Computed values

We ran DFT (r2SCAN) on a Zn atom (bonded to 4 O; to 5 O without the defect; 2.59 Å from the defect) at an O vacancy holding one H (charge +1; as H on metal; the missing O was bonded to 1 In and 3 Zn; nearest metals Zn at 1.8 Å, Zn at 2.0 Å, In at 2.2 Å, Zn at 2.6 Å and Ga at 3.3 Å) in amorphous InGaZnO4 (remark: not checked against measurements; a learned potential made the glass; without the cell's charged background, about 0.2 eV higher per unit of positive charge; with the core hole its sign may differ) and found that its Zn 1s binding energy shift in the initial-state approximation, relative to the Zn mean in the pristine film is 0.40 eV and its ΔE_B(Zn 1s, initial state) with respect to the same site in the defect-free cell is 0.42 eV.
When a Zn atom (neighbours O at 1.93, 1.98 and 2.00 Å; H at 1.69 Å; nearest metal Zn at 2.79 Å; 1.69 Å from the defect) at an O vacancy holding two H (charge +2; as one H on metal and a hydroxyl; the missing O was bonded to 1 In and 3 Zn; nearest metals Zn at 1.9 Å, Zn at 1.9 Å, In at 2.4 Å, Zn at 2.5 Å and Zn at 3.0 Å) in amorphous In-Zn oxide (In:Zn = 1:3) is calculated with DFT (r2SCAN) (remark: not checked against measurements; a learned potential made the glass; without the cell's charged background, about 0.2 eV higher per unit of positive charge; with the core hole its sign may differ), the Zn 1s binding energy shift in the initial-state approximation, relative to the Zn mean in the pristine film is 1.18 eV and the ΔE_B(Zn 1s, initial state) with respect to the same site in the defect-free cell is 1.01 eV.
When a Zn atom (neighbours O at 1.91, 2.01 and 2.05 Å; H at 1.64 Å; nearest metal Ga at 3.00 Å; 1.64 Å from the defect) at an O vacancy holding one H (charge -1; as H on metal; the missing O was bonded to 1 In, 1 Ga and 1 Zn; nearest metals Zn at 1.5 Å, Ga at 1.6 Å, In at 2.4 Å, Ga at 3.1 Å and Zn at 3.3 Å) in amorphous oxide with a metal composition of In:Ga:Zn = 1:3:2 is calculated with DFT (r2SCAN) (remark: not checked against measurements; a learned potential made the glass; the structure isn't a minimum in HSE06; metals trap two of the electrons, and in HSE06 such forms are almost never as stable as charge +1; without the cell's charged background, about 0.2 eV higher per unit of positive charge; with the core hole its sign may differ), the Zn 1s binding energy shift in the initial-state approximation, relative to the Zn mean in the pristine film is 0.09 eV and the ΔE_B(Zn 1s, initial state) with respect to the same site in the defect-free cell is 0.20 eV.
We ran DFT (r2SCAN) on a Zn atom (bonded to 4 O; 3.77 Å from the defect) at an O vacancy (charge +2; the missing O was bonded to 2 In, 1 Ga and 1 Zn; nearest metals In at 1.9 Å, Zn at 2.0 Å, Ga at 2.4 Å, In at 2.6 Å and Zn at 3.2 Å) in amorphous In-Ga-Zn oxide (In:Ga:Zn = 1:1:4) (remark: not checked against measurements; a learned potential made the glass; without the cell's charged background, about 0.2 eV higher per unit of positive charge; with the core hole its sign may differ) and found that its Zn 1s binding energy shift in the initial-state approximation, relative to the Zn mean in the pristine film is 0.25 eV and its ΔE_B(Zn 1s, initial state) with respect to the same site in the defect-free cell is -0.25 eV.
When a Zn atom (bonded to 3 O; to 4 O without the defect; 3.24 Å from the defect) at interstitial H (charge -1; as a hydroxyl; nearest metals Zn at 2.3 Å, Zn at 2.4 Å, In at 2.7 Å, In at 2.7 Å and In at 3.1 Å) in amorphous oxide with a metal composition of In:Ga:Zn = 5:1:6 is calculated with DFT (r2SCAN) (remark: not checked against measurements; a learned potential made the glass; metals trap two of the electrons, and in HSE06 such forms are almost never as stable as charge +1; includes a lasting rearrangement of the glass; without the cell's charged background, about 0.2 eV higher per unit of positive charge; with the core hole its sign may differ), the Zn 1s binding energy shift in the initial-state approximation, relative to the Zn mean in the pristine film is 0.72 eV and the ΔE_B(Zn 1s, initial state) with respect to the same site in the defect-free cell is 0.81 eV.
When a Zn atom (bonded to 4 O; 3.97 Å from the defect) at interstitial H (charge -1; as H on metal; nearest metals Zn at 1.5 Å, In at 2.0 Å, In at 3.3 Å, Zn at 3.6 Å and In at 3.7 Å) in amorphous oxide with a metal composition of In:Ga:Zn = 1:1:2 is calculated with DFT (r2SCAN) (remark: not checked against measurements; a learned potential made the glass; usually not the lowest form at this charge; includes a lasting rearrangement of the glass; without the cell's charged background, about 0.2 eV higher per unit of positive charge; with the core hole its sign may differ), the Zn 1s binding energy shift in the initial-state approximation, relative to the Zn mean in the pristine film is -0.01 eV and the ΔE_B(Zn 1s, initial state) with respect to the same site in the defect-free cell is -0.22 eV.